First-principles data

Within r²SCAN+rVV10, MgCaS2 [Fd-3m] (remark: no self-trapped carrier was found) is found to have an energy gain upon hole self-trapping of 0.00 eV. Within r²SCAN, Al2BeO4 [Pnma] is found to have an energy gain upon hole self-trapping of 0.80 eV and a separation between the STH level and the top of the valence band of 2.49 eV. Within r²SCAN, Al3LiK6Ge2O12 [P1] is found to have an energy gain upon hole self-trapping of 1.17 eV and a separation between the STH level and the top of the valence band of 2.42 eV. β-BaB4O7 was studied in r²SCAN, where its energy gain upon hole self-trapping equals 0.73 eV and its separation between the STH level and the top of the valence band equals 2.07 eV. Within r²SCAN, ZnY2F8 [P21/c] is found to have an energy gain upon hole self-trapping of 1.68 eV and a separation between the STH level and the top of the valence band of 3.58 eV. SiAs2O5 [Cmc21] was studied in r²SCAN+rVV10, where its energy gain upon hole self-trapping equals 0.53 eV and its separation between the STH level and the top of the valence band equals 1.72 eV. Within r²SCAN, TlGa5O6H6F12 [P-1] is found to have an energy gain upon hole self-trapping of 1.35 eV and a separation between the STH level and the top of the valence band of 3.08 eV. Within r²SCAN, ScGa3O6 [Cm] is found to have an energy gain upon hole self-trapping of 0.69 eV and a separation between the STH level and the top of the valence band of 1.83 eV.